compound & space group & system & theory & remark & result \\
\hline
rock-salt strontium monoxide & - & -3% biaxial strain in the (001) plane, other dimensions held & rigid-ion Morse (force field) & - & strain energy per atom 21.86 meV/atom; average of the two in-plane principal stresses (tension taken as positive) -7.546 GPa \\
LiZnP & F-43m & -1.5% uniaxial strain along [001], other dimensions held & PET-MAD-S 1.6 (machine-learned potential) & - & strain energy per atom 1.480 meV/atom; uniaxial stress (tension positive) -2.037 GPa \\
zinc-blende GaAs & F-43m & +2.4% uniaxial strain along [110] & PET-OMat-S (machine-learned potential) & - & strain energy per atom 3.963 meV/atom; uniaxial stress (tension positive) 2.203 GPa \\
gamma-TiAl & P4/mmm & +1.5% biaxial strain in the (001) plane & MEAM (force field) & - & strain energy per atom 1.918 meV/atom; average of the two in-plane principal stresses (tension taken as positive) 1.077 GPa \\
zincite (zinc monoxide) & - & +1% uniaxial strain along [0001] & PBEsol+D3 & - & strain energy per atom 0.520 meV/atom; uniaxial stress (tension positive) 1.353 GPa \\
ordered Mg$_{0.5}$Zn$_{0.5}$O & P4/mmm & +4.5% shear strain between [001] and [100] & rigid-ion Morse (force field) & - & strain energy per atom 6.690 meV/atom; shear stress σ$_s$ 5.131 GPa \\
Mg$_2$Si (dimagnesium silicide) & Fm$\bar{3}$m & +2.4% uniaxial strain along [111] & PET-OMat-S (machine-learned potential) & - & strain energy per atom 3.889 meV/atom; uniaxial stress (tension positive) 2.286 GPa \\
rutile germanium oxide & - & +3% biaxial strain in the (001) plane & GGA-PBE & - & strain energy per atom 13.89 meV/atom; average of the two in-plane principal stresses (tension taken as positive) 7.472 GPa \\
cubic trilithium antimonide & - & +1.6% uniaxial strain along [110], other dimensions held & GGA-PBEsol & - & strain energy per atom 1.229 meV/atom; uniaxial stress (tension positive) 1.377 GPa \\
AlBP$_2$ & P3m1 & +3% uniaxial strain along [1-100], other dimensions held & r²SCAN & - & strain energy per atom 8.750 meV/atom; uniaxial stress (tension positive) 5.742 GPa \\
CaMg$_2$Sb$_2$ (calcium magnesium antimonide) & P$\bar{3}$m1 & -0.5% biaxial strain in the (0001) plane & PET-OMat-S (machine-learned potential) & - & strain energy per atom 0.412 meV/atom; average of the two in-plane principal stresses (tension taken as positive) -0.462 GPa \\
BaCu2Se2 & I4/mmm & -1% biaxial strain in the (001) plane & MACE-MPA-0 (machine-learned potential) & - & strain energy per atom 1.090 meV/atom; average of the two in-plane principal stresses (tension taken as positive) -0.799 GPa \\
3C-metallic silver & - & -3% biaxial strain in the (001) plane & PBE+D3(BJ) & doubtful & strain energy per atom 9.174 meV/atom \\
YScAlN$_3$ (yttrium scandium aluminum nitride) & P3m1 & -1% biaxial strain in the (0001) plane & r²SCAN & - & strain energy per atom 3.717 meV/atom; average of the two in-plane principal stresses (tension taken as positive) -4.911 GPa \\
In$_2$GaN$_3$ (indium gallium nitride) & P$\bar{3}$m1 & +1% biaxial strain in the (0001) plane & GFN1-xTB (tight binding) & - & strain energy per atom 1.674 meV/atom; average of the two in-plane principal stresses (tension taken as positive) 2.007 GPa \\
cubic zinc telluride & - & +3% uniaxial strain along [111], other dimensions held & PET-MAD-S 1.6 (machine-learned potential) & - & strain energy per atom 7.117 meV/atom; uniaxial stress (tension positive) 2.553 GPa \\